Relaxed structures from a DFT study of Ga on As's site near the interface of Al2O3 on cation-terminated In0.5Ga0.5As(001)

They can include metastable forms and reference structures, such as a clean host or a free molecule. Learned potentials proposed many of the starting structures, and made any amorphous part.

A periodic cell (Al58As47Ga29H2In28O98), relaxed in r2SCAN:
262
Lattice="11.849 0 0 0 11.7451 0 0.4268 0.5867 31.418" pbc="T T T"
In 6.535 5.669 0.028
In 0.466 0.134 0.063
Ga 9.099 3.162 0.1
O 7.901 10.64 0.122
Ga 2.675 3.333 0.226
In 11.439 6.646 0.269
In 6.153 0.099 0.454
Ga 2.93 9.198 0.865
Ga 8.985 9.316 0.853
As 4.397 4.764 1.51
As 10.258 4.758 1.648
As 7.664 1.844 1.67
As 1.688 1.694 1.812
As 1.559 7.502 1.832
As 7.522 7.55 1.762
As 10.546 10.817 1.907
As 4.442 10.667 2.008
In 0.062 3.26 3.089
In 5.945 3.309 3.088
Ga 3.132 6.118 3.175
Ga 8.889 6.146 3.221
Ga 9.034 0.417 3.266
In 0.095 9.151 3.32
Ga 2.999 0.365 3.381
In 6.038 9.073 3.354
As 1.685 4.688 4.605
As 4.433 1.835 4.685
As 10.348 1.901 4.714
As 7.569 4.684 4.661
As 4.36 7.63 4.725
As 10.294 7.633 4.679
As 1.698 10.571 4.804
As 7.624 10.691 4.758
Ga 3.002 3.231 6.11
In 0.123 6.188 6.1
In 6.024 6.172 6.138
In 11.886 0.331 6.168
Ga 8.941 3.299 6.195
Ga 3.046 9.092 6.23
Ga 8.975 9.136 6.163
In 5.958 0.467 6.312
Ga 7.855 1.72 7.645
As 1.691 1.755 7.63
As 4.383 4.692 7.564
As 10.406 4.726 7.59
As 1.693 7.602 7.645
As 7.615 7.64 7.622
As 4.425 10.547 7.643
As 10.337 10.564 7.66
Ga 9.01 6.142 9.033
Ga 3.017 0.225 9.083
In 5.835 3.159 9.076
In 11.923 3.202 9.1
Ga 3.054 6.129 9.108
In 11.909 9.048 9.105
In 6.031 9.098 9.117
Ga 8.987 0.287 9.216
As 7.655 4.564 10.433
As 4.384 1.651 10.598
As 1.688 4.675 10.563
As 10.345 7.544 10.586
As 4.46 7.55 10.559
As 1.667 10.504 10.566
As 7.663 10.483 10.624
As 10.443 1.684 10.65
In 6.088 0.252 12.049
Ga 3.038 3.208 12.013
Ga 9.031 3.177 12.006
In 6.074 6.054 12.01
Ga 3.035 9.002 11.973
In 11.962 6.114 12.092
Ga 8.976 8.979 12.059
In 11.996 11.953 12.135
As 4.417 10.467 13.367
As 1.703 1.788 13.523
As 7.652 1.79 13.495
As 4.441 4.623 13.481
As 10.374 4.611 13.548
As 10.331 10.44 13.513
As 7.667 7.496 13.561
As 1.687 7.621 13.555
Ga 3.119 11.985 14.771
Ga 3.077 6.099 14.93
In 6.012 9.076 14.88
Ga 9.007 12.001 14.889
In 5.994 3.17 15.015
In 11.944 3.185 15.114
Ga 9.038 6.025 15.076
In 11.828 8.965 15.084
As 1.629 10.686 16.213
As 4.525 1.456 16.349
As 7.468 10.729 16.289
As 4.514 7.534 16.388
As 10.38 1.546 16.499
As 7.663 4.516 16.54
As 1.784 4.694 16.48
As 10.393 7.411 16.689
Ga 2.922 9.04 17.412
Ga 8.777 9.101 17.496
Ga 3.085 2.901 17.627
In 6.443 6.429 17.798
In 0.448 0.469 18.026
Ga 8.896 2.796 18.003
O 1.54 7.998 18.149
In 6.101 0.379 18.285
In 0.516 6.18 18.302
O 7.397 8.155 18.391
O 1.634 2.12 18.583
O 7.865 1.48 18.925
O 4.349 3.335 18.939
H 9.674 3.677 19.017
O 2.835 10.017 19.086
O 8.767 10.168 19.111
O 3.383 6.027 19.507
O 4.348 0.703 19.601
Al 1.37 8.983 19.584
O 5.749 10.254 19.664
O 0.751 4.626 19.762
Al 4.593 4.842 19.783
O 6.086 5.832 19.791
Al 7.244 9.299 19.753
O 11.52 9.34 19.823
O 11.685 11.766 19.958
Al 1.175 2.956 20.069
Al 10.212 10.648 20.122
Al 4.06 10.79 20.144
O 11.82 6.966 20.468
Al 4.4 2.249 20.574
Al 8.037 1.479 20.746
O 11.49 2.506 20.816
O 6.3 2.211 20.892
O 2.288 8.325 20.947
Al 3.124 6.82 20.993
O 9.6 0.496 21.11
O 2.625 2.934 21.086
Al 0.49 5.518 21.247
O 7.222 8.217 21.191
Al 11.033 8.346 21.331
O 4.778 4.031 21.371
Al 6.225 6.721 21.357
O 9.617 9.545 21.403
O 8.594 3.103 21.494
Al 11.452 0.851 21.631
O 3.221 10.623 21.797
Al 10.322 3.291 21.938
Al 6.735 3.697 21.903
O 7.37 11.932 21.917
O 2.154 5.667 21.99
O 4.578 6.939 21.981
O 4.332 1.204 22.172
O 10.989 4.914 22.228
O 1.277 0.928 22.385
Al 3.099 4.083 22.435
O 6.957 5.446 22.354
O 9.923 7.397 22.465
Al 8.523 8.561 22.491
O 0.363 9.06 22.518
Al 2.181 9.255 22.465
Al 6.012 1.095 22.611
Al 9.005 11.502 22.805
Al 2.901 12.11 22.819
O 10.887 11.449 23.026
O 11.038 2.325 23.246
O 6.547 2.705 23.354
Al 10.309 6.034 23.484
O 1.632 3.753 23.605
O 2.905 8.107 23.632
O 4.187 4.758 23.694
O 8.576 9.972 23.663
Al 1.07 2.065 23.79
Al 3.829 6.566 23.8
O 7.628 7.695 23.826
Al 11.831 10.232 23.814
O 8.86 1.178 23.946
Al 7.302 5.995 24.04
O 1.817 10.341 24.063
O 8.978 5.183 24.235
O 6.196 0.468 24.375
O 2.825 1.294 24.356
O 11.779 6.367 24.437
Al 7.355 1.788 24.601
Al 1.208 5.112 24.727
O 5.302 6.816 24.731
Al 10.337 1.687 24.897
Al 8.194 8.948 25.092
Al 2.424 8.988 25.095
O 12.115 1.456 25.232
Al 5.063 4.665 25.242
O 6.825 4.796 25.248
O 2.655 5.948 25.249
O 11.042 9.563 25.234
O 6.372 9.551 25.384
O 9.491 7.573 25.552
Al 8.56 4.151 25.711
Al 11.423 7.777 25.702
O 10.26 3.366 25.78
Al 3.717 1.472 25.882
Al 5.415 8.166 25.89
Al 6.098 11.232 25.853
O 4.651 3.037 25.963
O 7.851 2.53 26.067
O 1.264 8.322 26.212
O 3.748 8.763 26.218
O 9.768 0.507 26.268
O 1.057 4.311 26.31
O 4.592 11.811 26.537
O 8.605 9.711 26.689
Al 10.302 10.516 26.695
Al 0.76 1.058 26.842
O 4.553 5.372 26.906
Al 2.64 5.116 27.02
O 2.415 1.501 27.12
Al 11.438 3.676 27.091
O 11.157 6.576 27.051
Al 9.392 6.662 27.058
O 6.585 7.483 27.082
O 12.116 11.184 27.064
O 6.966 12.059 27.203
O 8.743 5.051 27.256
Al 8.478 1.286 27.365
Al 2.616 8.106 27.601
Al 4.879 3.672 27.736
O 11.566 2.079 27.869
O 1.934 6.462 27.983
Al 7.637 8.851 28.03
Al 5.614 6.344 28.132
O 3.125 3.82 28.208
O 10.827 9.467 28.21
O 4.178 7.57 28.415
O 6.057 9.727 28.429
Al 5.43 12.107 28.353
O 4.933 2.098 28.464
O 8.815 2.675 28.539
O 6.285 4.625 28.478
Al 12.123 6.22 28.452
O 8.874 7.479 28.465
Al 12.22 10.426 28.623
Al 8.03 4.231 28.725
O 11.761 4.508 28.686
O 1.968 9.534 28.694
Al 3.099 1.964 28.756
O 9.252 12.059 28.812
O 3.722 11.911 29.143
Al 10.57 1.425 29.229
Al 5.202 8.583 29.43
Al 9.995 8.493 29.461
O 8.435 9.516 29.519
O 6.202 7.136 29.745
O 11.443 7.206 29.676
O 11.757 11.783 29.724
Al 3.03 10.487 29.767
Al 8.087 11.178 29.786
O 6.528 12.038 29.832
O 1.732 2.145 29.911
Al 0.649 3.55 30.02
O 8.336 4.772 30.435
O 10.9 2.694 30.57
O 4.189 9.398 30.588
H 4.144 3.274 30.677
O 1.502 4.671 31.059
O 10.461 8.843 31.179
O 2.146 10.799 31.255

A periodic cell (Al58As47Ga29H2In28O98, charge +1, net moment 1 μB), relaxed in r2SCAN:
262
Lattice="11.849 0 0 0 11.7451 0 0.4268 0.5867 31.418" pbc="T T T"
In 0.477 0.133 0.044
In 6.544 5.649 0.013
Ga 9.118 3.16 0.092
O 7.906 10.637 0.116
Ga 2.679 3.318 0.216
In 11.456 6.642 0.26
In 6.16 0.097 0.443
Ga 8.996 9.317 0.834
Ga 2.938 9.195 0.858
As 4.41 4.747 1.514
As 10.28 4.752 1.646
As 7.674 1.841 1.66
As 7.542 7.534 1.742
As 1.714 1.68 1.822
As 1.573 7.495 1.831
As 10.559 10.82 1.895
As 4.454 10.663 2.003
In 0.084 3.257 3.08
In 5.968 3.302 3.083
Ga 9.05 0.427 3.241
Ga 3.145 6.106 3.168
Ga 8.911 6.14 3.206
In 6.035 9.033 3.314
In 0.108 9.152 3.302
Ga 3.031 0.357 3.394
As 1.713 4.67 4.608
As 4.481 1.833 4.716
As 10.351 1.907 4.707
As 7.58 4.69 4.657
As 4.365 7.621 4.725
As 10.317 7.623 4.664
As 7.654 10.646 4.701
As 1.706 10.568 4.802
In 11.9 0.346 6.149
Ga 3.027 3.226 6.129
In 0.139 6.178 6.082
In 6.03 6.171 6.136
Ga 8.981 9.108 6.138
Ga 8.964 3.33 6.19
Ga 3.042 9.08 6.221
In 5.979 0.313 6.252
Ga 7.834 1.731 7.599
As 1.692 1.762 7.629
As 4.401 4.695 7.579
As 10.412 4.748 7.595
As 1.683 7.604 7.641
As 7.614 7.646 7.616
As 10.323 10.577 7.623
As 4.41 10.531 7.66
Ga 9.014 6.168 9.035
Ga 3.02 0.251 9.083
In 11.92 3.211 9.09
Ga 3.041 6.133 9.12
In 6.011 9.069 9.122
In 11.905 9.064 9.111
Ga 8.956 0.183 9.228
In 5.861 3.234 9.16
As 7.665 4.628 10.476
As 4.388 1.673 10.596
As 10.37 1.703 10.591
As 1.671 4.681 10.565
As 4.432 7.555 10.573
As 10.344 7.567 10.587
As 1.658 10.532 10.556
As 7.613 10.464 10.646
Ga 3.023 3.223 12.021
Ga 9.012 3.198 12.025
In 6.049 6.087 12.049
Ga 3.012 9.021 11.983
In 6.065 0.273 12.073
In 11.954 6.127 12.102
Ga 8.976 8.981 12.08
In 11.951 11.965 12.107
As 4.395 10.481 13.372
As 1.662 1.803 13.499
As 7.638 1.806 13.504
As 4.423 4.631 13.492
As 10.317 10.46 13.514
As 10.367 4.625 13.552
As 7.654 7.519 13.579
As 1.673 7.636 13.559
Ga 3.084 12.001 14.764
Ga 3.063 6.113 14.943
In 5.994 9.102 14.898
Ga 8.996 12.02 14.902
In 5.977 3.181 15.034
In 11.933 3.202 15.128
Ga 9.028 6.036 15.089
In 11.817 8.979 15.095
As 1.616 10.698 16.216
As 4.504 1.457 16.342
As 7.46 10.747 16.297
As 4.505 7.545 16.392
As 10.374 1.558 16.504
As 7.653 4.527 16.545
As 1.776 4.705 16.489
As 10.386 7.422 16.693
Ga 2.915 9.053 17.415
Ga 8.769 9.112 17.501
Ga 3.079 2.905 17.633
In 6.435 6.439 17.807
In 0.441 0.475 18.037
Ga 8.889 2.803 18.014
O 1.531 8.011 18.144
In 6.093 0.386 18.298
In 0.521 6.189 18.323
O 7.387 8.168 18.389
O 1.626 2.127 18.581
O 7.861 1.484 18.925
O 4.349 3.338 18.935
H 9.666 3.693 19.016
O 2.83 10.027 19.084
O 8.762 10.176 19.112
O 3.377 6.029 19.504
O 4.342 0.709 19.595
Al 1.366 8.993 19.586
O 5.746 10.264 19.663
O 0.748 4.626 19.766
Al 4.588 4.845 19.784
O 6.081 5.836 19.791
Al 7.24 9.306 19.761
O 11.513 9.341 19.821
O 11.683 11.767 19.962
Al 1.171 2.957 20.074
Al 10.208 10.651 20.127
Al 4.055 10.795 20.147
O 11.818 6.964 20.464
Al 4.397 2.251 20.578
Al 8.034 1.479 20.751
O 11.484 2.508 20.813
O 6.297 2.211 20.892
O 2.286 8.326 20.942
Al 3.121 6.82 20.994
O 9.597 0.496 21.112
O 2.624 2.934 21.084
O 7.218 8.219 21.192
Al 0.487 5.518 21.252
Al 11.028 8.346 21.33
O 4.775 4.031 21.37
Al 6.223 6.722 21.361
O 9.612 9.545 21.402
O 8.59 3.104 21.494
Al 11.447 0.857 21.641
O 3.218 10.621 21.794
Al 10.318 3.293 21.939
Al 6.734 3.696 21.905
O 7.366 11.93 21.919
O 2.151 5.667 21.99
O 4.575 6.936 21.98
O 4.33 1.199 22.169
O 10.986 4.915 22.231
O 1.277 0.929 22.385
Al 3.097 4.083 22.435
O 6.954 5.446 22.355
O 9.923 7.397 22.464
Al 8.521 8.56 22.493
O 0.362 9.06 22.513
Al 2.18 9.252 22.465
Al 6.008 1.092 22.614
Al 9.001 11.502 22.809
Al 2.898 12.105 22.821
O 10.884 11.448 23.03
O 11.037 2.318 23.24
O 6.543 2.704 23.356
Al 10.306 6.036 23.487
O 1.632 3.752 23.604
O 2.906 8.103 23.631
O 4.187 4.755 23.694
O 8.576 9.97 23.666
Al 1.074 2.064 23.791
Al 3.832 6.563 23.801
O 7.629 7.694 23.827
Al 11.831 10.23 23.813
O 8.856 1.18 23.948
Al 7.296 5.995 24.043
O 1.818 10.339 24.061
O 8.976 5.182 24.235
O 6.192 0.468 24.378
O 2.825 1.291 24.356
O 11.782 6.367 24.435
Al 7.35 1.789 24.606
Al 1.211 5.113 24.727
O 5.309 6.812 24.729
Al 10.339 1.682 24.892
Al 8.198 8.945 25.094
Al 2.427 8.987 25.094
O 12.117 1.457 25.231
Al 5.065 4.654 25.24
O 6.826 4.788 25.249
O 11.045 9.559 25.234
O 2.659 5.945 25.251
O 6.376 9.548 25.388
O 9.494 7.569 25.551
Al 8.562 4.146 25.707
Al 11.427 7.775 25.7
O 10.261 3.361 25.776
Al 3.718 1.465 25.881
Al 5.419 8.161 25.888
Al 6.099 11.227 25.852
O 4.653 3.029 25.966
O 7.851 2.527 26.076
O 1.269 8.32 26.212
O 3.752 8.76 26.215
O 9.772 0.502 26.264
O 1.061 4.309 26.309
O 4.594 11.806 26.543
O 8.611 9.704 26.693
Al 10.307 10.511 26.694
Al 0.762 1.055 26.84
O 4.559 5.363 26.907
Al 2.645 5.111 27.02
O 11.161 6.572 27.048
O 2.417 1.496 27.122
Al 11.441 3.674 27.085
Al 9.397 6.655 27.054
O 6.59 7.478 27.084
O 12.117 11.182 27.062
O 6.968 12.053 27.204
O 8.752 5.041 27.255
Al 8.482 1.274 27.358
Al 2.62 8.102 27.597
Al 4.884 3.667 27.736
O 11.575 2.08 27.872
O 1.941 6.458 27.984
Al 7.646 8.841 28.031
Al 5.62 6.336 28.128
O 3.129 3.815 28.212
O 10.834 9.46 28.211
Al 5.431 12.105 28.349
Al 12.129 6.215 28.445
O 4.184 7.567 28.413
O 6.073 9.721 28.441
O 4.938 2.095 28.47
O 8.846 2.662 28.547
O 6.296 4.615 28.478
O 8.881 7.468 28.466
Al 12.222 10.426 28.621
Al 8.042 4.219 28.718
O 11.766 4.505 28.685
O 1.97 9.53 28.694
Al 3.105 1.958 28.752
O 9.251 12.045 28.804
O 3.726 11.908 29.147
Al 10.551 1.436 29.217
Al 5.208 8.575 29.43
Al 10.005 8.484 29.457
O 8.445 9.501 29.528
O 6.202 7.123 29.747
O 11.449 7.196 29.676
O 11.755 11.787 29.721
Al 3.034 10.48 29.762
Al 8.086 11.164 29.775
O 6.531 12.035 29.829
O 1.748 2.145 29.924
Al 0.655 3.547 30.012
O 8.346 4.761 30.433
O 10.909 2.692 30.573
O 4.194 9.392 30.589
H 4.166 3.273 30.68
O 1.505 4.658 31.069
O 10.479 8.838 31.178
O 2.152 10.794 31.255

A periodic cell (Al58As47Ga29H2In28O98, charge +2), relaxed in r2SCAN:
262
Lattice="11.849 0 0 0 11.7451 0 0.4268 0.5867 31.418" pbc="T T T"
In 0.49 0.132 0.033
In 6.553 5.638 0.004
Ga 9.133 3.158 0.082
O 7.911 10.636 0.113
Ga 2.685 3.303 0.197
In 11.471 6.643 0.253
In 6.17 0.099 0.435
Ga 9.004 9.319 0.821
Ga 2.953 9.194 0.856
As 4.427 4.729 1.521
As 10.298 4.749 1.64
As 7.689 1.84 1.655
As 7.556 7.53 1.744
As 1.747 1.669 1.831
As 1.59 7.49 1.829
As 10.569 10.824 1.893
As 4.475 10.659 2.006
In 0.114 3.262 3.059
In 5.998 3.299 3.086
Ga 9.066 0.441 3.235
Ga 3.167 6.102 3.159
Ga 8.932 6.135 3.197
In 6.05 9.027 3.312
In 0.125 9.154 3.286
Ga 3.067 0.346 3.408
As 1.736 4.667 4.602
As 4.52 1.838 4.744
As 10.379 1.918 4.696
As 7.602 4.688 4.667
As 4.382 7.617 4.725
As 10.334 7.624 4.65
As 7.675 10.656 4.706
As 1.722 10.563 4.801
In 11.923 0.357 6.135
Ga 3.043 3.232 6.136
In 0.164 6.187 6.059
In 6.04 6.163 6.137
Ga 8.988 9.09 6.125
Ga 9.035 3.359 6.189
Ga 3.05 9.069 6.213
In 5.982 0.26 6.276
As 1.7 1.767 7.626
Ga 7.854 1.794 7.597
As 4.402 4.706 7.587
As 10.441 4.784 7.598
As 1.686 7.608 7.636
As 7.615 7.648 7.613
As 10.335 10.574 7.594
As 4.396 10.521 7.678
Ga 9.009 6.173 9.036
Ga 3.013 0.26 9.091
In 11.93 3.219 9.079
Ga 3.033 6.134 9.127
In 6 9.045 9.124
In 11.908 9.054 9.118
In 5.858 3.218 9.153
Ga 8.988 11.83 9.234
As 10.318 1.72 10.533
As 7.648 4.638 10.468
As 4.373 1.685 10.6
As 1.657 4.689 10.569
As 4.411 7.558 10.581
As 10.332 7.575 10.587
As 1.642 10.544 10.55
As 7.582 10.463 10.648
Ga 3.008 3.231 12.026
Ga 8.983 3.207 12.023
Ga 2.995 9.028 11.992
In 6.046 0.288 12.084
In 6.03 6.09 12.054
In 11.942 6.132 12.111
Ga 8.969 8.98 12.09
In 11.92 11.965 12.091
As 4.376 10.491 13.371
As 1.623 1.817 13.481
As 7.622 1.816 13.505
As 4.406 4.636 13.496
As 10.347 4.63 13.545
As 10.297 10.474 13.51
As 7.633 7.527 13.576
As 1.657 7.646 13.561
Ga 3.053 12.01 14.756
Ga 8.98 0.288 14.91
In 5.976 9.114 14.905
In 5.96 3.188 15.045
Ga 3.049 6.122 14.951
In 11.913 3.214 15.137
Ga 9.014 6.045 15.093
In 11.805 8.989 15.104
As 1.602 10.707 16.216
As 4.483 1.456 16.332
As 7.446 10.757 16.297
As 4.494 7.552 16.392
As 10.362 1.564 16.507
As 7.64 4.535 16.545
As 1.765 4.709 16.489
As 10.374 7.428 16.691
Ga 2.907 9.062 17.416
Ga 8.759 9.119 17.504
Ga 3.071 2.905 17.639
In 6.425 6.447 17.815
In 0.432 0.48 18.046
Ga 8.878 2.807 18.022
O 1.519 8.023 18.137
In 6.084 0.387 18.312
In 0.535 6.193 18.343
O 7.375 8.177 18.387
O 1.616 2.131 18.579
O 7.854 1.485 18.925
O 4.345 3.341 18.929
H 9.656 3.706 19.014
O 2.823 10.034 19.08
O 8.755 10.182 19.109
O 3.366 6.03 19.5
O 4.333 0.713 19.588
Al 1.359 9 19.588
O 5.742 10.272 19.662
O 0.746 4.624 19.77
Al 4.579 4.846 19.785
O 6.071 5.84 19.79
Al 7.236 9.31 19.767
O 11.505 9.342 19.818
O 11.679 11.767 19.965
Al 1.166 2.954 20.079
Al 10.202 10.653 20.131
Al 4.049 10.799 20.149
O 11.815 6.962 20.459
Al 4.394 2.252 20.582
Al 8.029 1.477 20.756
O 11.476 2.507 20.811
O 6.292 2.209 20.89
O 2.283 8.327 20.937
Al 3.116 6.821 20.994
O 9.592 0.494 21.113
O 2.621 2.933 21.084
O 7.212 8.219 21.192
Al 0.482 5.517 21.258
Al 11.023 8.345 21.328
O 4.77 4.03 21.367
Al 6.219 6.721 21.364
O 9.603 9.54 21.397
O 8.585 3.103 21.493
Al 11.441 0.86 21.65
O 3.213 10.619 21.791
Al 10.313 3.294 21.94
Al 6.73 3.694 21.906
O 7.361 11.928 21.92
O 2.148 5.666 21.99
O 4.57 6.934 21.979
O 4.326 1.192 22.166
O 10.982 4.914 22.233
O 1.274 0.928 22.386
Al 3.093 4.083 22.437
O 6.95 5.444 22.354
O 9.921 7.395 22.463
Al 8.518 8.557 22.494
O 0.358 9.06 22.509
Al 2.177 9.25 22.464
Al 6.003 1.088 22.619
Al 8.996 11.501 22.814
Al 2.893 12.1 22.823
O 10.879 11.445 23.031
O 11.034 2.312 23.236
O 6.537 2.701 23.356
Al 10.304 6.037 23.491
O 1.629 3.752 23.604
O 2.903 8.101 23.629
O 4.186 4.752 23.693
O 8.575 9.968 23.667
Al 1.075 2.063 23.791
Al 3.831 6.561 23.802
O 7.628 7.69 23.828
Al 11.829 10.227 23.811
O 8.851 1.18 23.95
Al 7.296 5.991 24.042
O 1.817 10.338 24.058
O 8.975 5.178 24.235
O 6.188 0.467 24.382
O 2.825 1.289 24.357
O 11.783 6.366 24.435
Al 7.345 1.79 24.609
Al 1.212 5.112 24.728
O 5.309 6.806 24.73
Al 10.338 1.679 24.891
Al 8.199 8.941 25.095
Al 2.428 8.986 25.093
O 12.116 1.458 25.231
Al 5.064 4.652 25.24
O 6.826 4.784 25.249
O 11.047 9.557 25.234
O 2.661 5.942 25.254
O 6.379 9.545 25.392
O 9.495 7.565 25.549
Al 8.562 4.143 25.705
Al 11.43 7.773 25.699
O 10.261 3.357 25.777
Al 3.72 1.462 25.88
Al 5.421 8.158 25.887
Al 6.099 11.224 25.853
O 4.653 3.027 25.968
O 7.85 2.524 26.081
O 1.272 8.319 26.214
O 3.755 8.757 26.215
O 9.775 0.5 26.264
O 1.062 4.308 26.311
O 4.596 11.804 26.548
O 8.615 9.7 26.696
Al 10.309 10.508 26.693
Al 0.764 1.054 26.838
O 4.561 5.359 26.91
Al 2.647 5.108 27.02
O 11.163 6.57 27.047
O 2.42 1.492 27.123
Al 11.442 3.671 27.083
Al 9.399 6.651 27.051
O 6.592 7.476 27.087
O 12.119 11.181 27.062
O 6.97 12.048 27.207
O 8.755 5.036 27.255
Al 8.485 1.269 27.355
Al 2.624 8.099 27.595
Al 4.887 3.664 27.736
O 11.584 2.08 27.877
O 1.946 6.455 27.987
Al 7.652 8.835 28.032
Al 5.622 6.332 28.127
O 3.13 3.811 28.217
O 10.839 9.457 28.212
Al 5.433 12.104 28.346
Al 12.133 6.213 28.439
O 4.188 7.567 28.415
O 4.942 2.093 28.474
O 6.301 4.611 28.482
O 8.885 7.461 28.467
O 6.085 9.72 28.452
O 8.859 2.656 28.553
Al 12.226 10.424 28.618
Al 3.11 1.953 28.749
Al 8.047 4.212 28.714
O 11.769 4.504 28.687
O 1.973 9.528 28.698
O 9.254 12.037 28.802
Al 10.547 1.437 29.212
O 3.73 11.906 29.151
Al 5.214 8.572 29.431
Al 10.011 8.478 29.454
O 8.452 9.492 29.537
O 11.454 7.19 29.676
O 11.758 11.786 29.722
O 6.202 7.116 29.752
Al 3.039 10.476 29.762
Al 8.085 11.155 29.767
O 6.534 12.034 29.831
O 1.763 2.145 29.938
Al 0.661 3.544 30.005
O 8.354 4.756 30.434
O 10.919 2.688 30.576
O 4.202 9.391 30.592
H 4.193 3.28 30.676
O 1.508 4.646 31.079
O 10.491 8.835 31.18
O 2.163 10.792 31.262
